Simulation summary

[r2SCAN] amorphous gallium zinc oxide with an atomic Ga:Zn ratio of 1:2, Zn atom (with a share of the trapped electrons; neighbours O at 1.91, 2.05 and 2.31 Å; nearest metal Zn at 2.34 Å; 4.9 Å from the defect) at interstitial H (charge -1; as a hydroxyl; nearest metals Zn at 2.4 Å, Zn at 2.4 Å, Zn at 2.4 Å, Zn at 2.7 Å and Ga at 2.9 Å) (remark: not checked against measurements; a learned potential made the glass; it may ionize in a larger cell; metals trap two of the electrons, and in HSE06 such forms are almost never as stable as charge +1; includes a lasting rearrangement of the glass; without the cell's charged background, about 0.2 eV higher per unit of positive charge; with the core hole its sign may differ): initial-state chemical shift of the Zn 1s binding energy from its mean in the defect-free film = 0.27 eV, initial-state Zn 1s core-level binding energy shift relative to the same atom in the defect-free structure = -0.60 eV
[rev-vdW-DF2] HCOOH* dissociation into HCO* and OH* on Ru(0001) with 2.9 preadsorbed CH₂CHCH₂ per nm², simulation cell of 1.02 nm² in the surface plane (remark: this method missed its lab check on clean surfaces' barriers; any barrier to entering the layer is left out): transition-state level on the energy profile, with the gas-phase reactant as zero = -0.61 eV
[HSE06] Ga_Hf defect near the interface between amorphous HfO₂ and the amorphous InGaZn₄O₇ beneath it, 1.2 Å deep in the a-HfO₂ layer measured from interface 2, bonded to 6 O (remark: one site in one model; a metastable level; not converged with the cell's size; this method missed its lab check): thermodynamic charge-state transition energy (0/-1) measured from the valence band top of amorphous InGaZn₄O₇ = 1.01 eV, trap level (0/-1) below EC of a-InGaZn₄O₇ = 1.46 eV, thermodynamic charge-state transition energy (0/-1) measured from the valence band top of amorphous HfO₂ = 1.00 eV, trap level (0/-1) below EC of a-HfO₂ = 4.56 eV
[RPBE//rev-vdW-DF2] the reaction AlCl* → Al* + Cl* on Al/Rh-terminated RhAl(110) precovered with 4.9 AlCl per nm², 1.01 nm² cell (remark: the barrier may be too high, as the path starts above the reactants' lowest state): ETS − EIS, with the adsorbed reactant as initial state = 1.84 eV, ΔEa,app (covered − clean), with gas-phase reference states = 1.06 eV
[r2SCAN+rVV10] tetragonal (P42/nmc) ZrO2 with Ga on 6.25% of the cation sites and V on 6.25% of the cation sites, stress-free, one quasi-random Zr28Ga2V2O64 cell (remark: this method missed its lab check; the tetragonal cell is distorted, and is tetragonal only on average): ΔE relative to the monoclinic phase = -7.1 meV per formula unit
[transition-state theory on RPBE with r2SCAN+rVV10's prefactor] single Zr adatom at a square-microfacet (A-type) step on the Re(0001) surface (remark: the same calculation in r2SCAN+rVV10 missed its lab check on barriers; only a scale, as the barrier is under 3 kT): edge-diffusion jump rate per path along the base of the step at 400 °C = 1.2e+11 s⁻¹
[PBE0-D3(BJ)//ωB97X-D3(BJ)] gas-phase conversion of Ti(OH)₃I to Ti(OH)₄ via protonolysis by H₂O with release of HI (remark: the same calculation in ωB97M-V missed its lab check on transition metals' reaction enthalpies): enthalpy of reaction at 298 K = 27.1 kJ mol⁻¹
[DD-RSH-CAM] zinc-blende GaSb (space group F-43m), Cd on Ga's site (remark: an unsure finite-size correction; spin-orbit coupling matters here, and is left out; may be too deep; this method missed its lab check): acceptor level (-/0) above Ev = 0.17 eV, acceptor level (-/0) below Ec = 0.85 eV
[r2SCAN] aluminium arsenide (space group F4̄3m), copper on the aluminum sublattice at the Al-core 90° Shockley partial dislocation, Burgers vector 1/6⟨112⟩, line along ⟨110⟩, glide plane (111), core structure: glide set, with the double-period reconstruction, one defect per 16.1 Å of line (remark: not checked against measurements; includes the potential of a charged line, which depends on the cell): charge transition level ε(+2/+1) at the dislocation core, relative to the bulk VBM = 0.87 eV, charge transition level ε(+1/0) at the dislocation core, relative to the bulk VBM = 0.99 eV
[r2SCAN+rVV10] (101) surface of α-cristobalite SiO₂ with 4.9 Q³ silanols/nm², band of the C-C stretch of CH bonded to two C and Ru (mixed with the bend of CH bonded to two C and Ru; C-C stretch of CH2 bonded to two C; the higher in wavenumber of 2 such; one mode per cell) at the reacting site before the step O-Ru(EtCp)* + N2H4 → O-Ru(NHNH2)* + EtCpH (earlier: Ru(EtCp)(dmpd) binds at O-H and loses dmpd as Hdmpd; dmpd = 2,4-dimethylpentadienyl), lateral cell size 1.6 nm² (remark: not checked against measurements): IR intensity per cell with the field normal to the surface = 0.9 km/mol
[r2SCAN-D4/SMD//B3LYP-D4] bond-cleaving attack of HF, accompanied by H₃PO₄, on the Si–N bond of the Si3N4 cluster model Si(NH₂)₂(OH)-N(SiH₃)₂ in water, 3 additional explicit water molecules, 1 M preassociated etchant, associative pathway (remark: this method missed its lab check; the change with temperature is unreliable; probably overstates the barrier, as another protonated group would leave first; ωB97M-V's Si-N barriers are far below those from measured etch rates): log10(k_Eyring/s⁻¹) per bond at 80 °C with 1 mol/L pre-associated etchant = 6.4, log10(k_Eyring/s⁻¹) per bond at 160 °C with 1 mol/L pre-associated etchant = 7.8
[HISS] N dangling bond back-bonded to two Si with H added, near the interface of Si₃N₄ with the polar faces of GaN, 5.3 Å deep in a-Si₃N₄ on Ga-face GaN (0001), interface 1 (remark: one site in one model; shallow levels aren't counted; a lower structure may be missing; a form with H as a separate proton is probably lower): lowest-energy charge state over the entire GaN bandgap = 0.00 e
[r2SCAN] amorphous In-Ga-Zn-O (In:Ga:Zn = 1:2:1), O atom (neighbours Ga at 1.89 Å (which has 4 O), In at 2.23 Å (4 O), In at 2.26 Å (5 O), In at 2.46 Å (5 O); 3.45 Å from the defect) at an O vacancy holding one H (charge 0; as H on metal; the missing O was bonded to 2 In and 1 Ga; nearest metals Ga at 2.0 Å, In at 2.1 Å, In at 2.2 Å, In at 3.2 Å and Zn at 3.3 Å) (remark: not checked against measurements; a learned potential made the glass; it may ionize in a larger cell; this form is never the stable one in HSE06): isotropic ¹⁷O hyperfine constant a_iso = -178 MHz, oxygen-17 principal hyperfine parameter A of smallest magnitude = -162 MHz, intermediate-magnitude principal value of the ¹⁷O hyperfine tensor = -163 MHz, oxygen-17 principal hyperfine parameter A of largest magnitude = -210 MHz
[r2SCAN+rVV10] unmodified (1̄11) face of monoclinic-phase HfO₂, ligand transfer O* + SOF2 → O-SOF* + F*, which hands F to a top Hf atom (originally bonded to 6 O), lateral cell area of 1.31 nm²: Bader charge on the reacting Hf atom in the transition state = 2.76 e, Bader charge on the reacting O atom in the transition state = -1.24 e, Bader charge on the reacting S atom in the transition state = 2.35 e, Bader charge on the reacting F atom in the transition state = -0.65 e
[HSE06] gallium mononitride, Mn replacing Ga adjacent to the H interstitial (Mn_Ga–Hᵢ), net spin moment: 4 μB for charge +1, 5 μB for charge 0 (remark: such values missed their lab check): Franck–Condon relaxation energy in charge state +1 after a vertical transition from charge state 0 = 0.69 eV, Huang–Rhys S of the final charge state +1 after a vertical transition at the geometry of charge state 0 = 15, effective phonon frequency ħΩ for charge state +1 in the +1/0 configuration coordinate diagram = 41 meV, Franck–Condon relaxation energy in charge state 0 after a vertical transition from charge state +1 = 0.76 eV, Huang–Rhys S of the final charge state 0 after a vertical transition at the geometry of charge state +1 = 17, effective phonon frequency ħΩ for charge state 0 in the +1/0 configuration coordinate diagram = 41 meV
[LC-ωPBE-D3(BJ)/SMD//B3LYP-D4 with no outer waters and a literature proton hydration energy] [Pd(C₂H₇NO)(H₂O)₂]²⁺(aq) ⇌ [Pd(C₂H₆NO)(H₂O)₂]⁺(aq) + H⁺(aq), ligand, in any protonation state: ethanolamine (remark: the same calculation in ωB97M-V/SMD missed its lab check; the method's mean absolute error on like measurements is 4.1 log units): acid dissociation constant (pKa) at 25 °C = 2.2